{"formula": "orthorhombic Rb2CuAuC4", "sg": "Pmmm", "xc": "AM05", "CBM effective mass [m0]": 0.40}
{"formula": "rhombohedral ordered Zn0.5Hg0.5TiO3", "sg": "R3", "xc": "BLYP", "remark": "doubtful", "CBM effective mass [m0]": 1.65}
{"formula": "monoclinic ordered RbKAgAs0.5P0.5", "sg": "Pm", "xc": "r²SCAN", "CBM effective mass [m0]": 0.42}
{"formula": "tetragonal Mg2AlNbO6", "sg": "I4/m", "xc": "GGA-PBEsol", "CBM effective mass [m0]": 0.38}
{"formula": "TiPb2O6", "sg": "P-31m", "xc": "r²SCAN", "CBM effective mass [m0]": 0.29}
{"formula": "monoclinic LaInSe2", "sg": "P21", "xc": "rMS-RPBEl", "remark": "doubtful: the gap is so narrow that the bands may be inverted", "CBM effective mass [m0]": 0.28}
{"formula": "orthorhombic SnGeSi4", "sg": "Imm2", "xc": "r²SCAN", "CBM effective mass [m0]": 0.29}
{"formula": "triclinic CsSiTe3", "sg": "P-1", "xc": "r²SCAN", "remark": "doubtful", "CBM effective mass [m0]": 0.53}
{"formula": "monoclinic RbPS2", "sg": "Cc", "xc": "MS2", "remark": "doubtful", "CBM effective mass [m0]": 1.81}
{"formula": "monoclinic Ca2MgB2O6", "sg": "C2/m", "xc": "r²SCAN+D3(BJ)-ATM", "CBM effective mass [m0]": 0.94}
{"formula": "orthorhombic ScTaN2O", "sg": "Fmm2", "xc": "LDA", "CBM effective mass [m0]": 0.58}
{"formula": "monoclinic K2AcSbSe4", "sg": "P2/m", "xc": "GGA-PBEsol", "remark": "doubtful", "CBM effective mass [m0]": 0.28}
{"formula": "trigonal BiSc3In2N6", "sg": "P3m1", "xc": "r²SCAN", "CBM effective mass [m0]": 0.52}
{"formula": "RbHg2InSe4", "sg": "I222", "xc": "r²SCAN+rVV10", "CBM effective mass [m0]": 0.26}
{"formula": "LiHfPtGa", "sg": "F-43m", "xc": "TASK", "CBM effective mass [m0]": 1.49}
{"formula": "K3WO3F3", "sg": "R3", "xc": "r²SCAN+D3(BJ)", "CBM effective mass [m0]": 2.87}
{"formula": "tetragonal YAgSe2", "sg": "P-421m", "xc": "WC", "CBM effective mass [m0]": 0.29}
{"formula": "tetragonal Fr5CuO2Po", "sg": "P4/mmm", "xc": "r²SCAN", "CBM effective mass [m0]": 0.37}
{"formula": "monoclinic ordered Ga0.75Al0.25Sb0.25P0.75", "sg": "Pm", "xc": "MS-PBEl", "remark": "doubtful", "CBM effective mass [m0]": 0.21}
{"formula": "tetragonal PoGa2S4", "sg": "I4/m", "xc": "optB88-vdW", "CBM effective mass [m0]": 0.33}
{"formula": "monoclinic BaSrLaNbO6", "sg": "Cm", "xc": "GAM", "remark": "doubtful", "CBM effective mass [m0]": 1.42}
{"formula": "orthorhombic LiGaSTe", "sg": "I212121", "xc": "r²SCAN+D3(BJ)-ATM", "remark": "doubtful", "CBM effective mass [m0]": 0.43}
{"formula": "HgAlTlSnBr4", "sg": "Cm", "xc": "GGA-PBEsol", "remark": "doubtful", "CBM effective mass [m0]": 0.37}
{"formula": "tetragonal K2TeCl4I2", "sg": "I4/m", "xc": "LAK", "CBM effective mass [m0]": 0.65}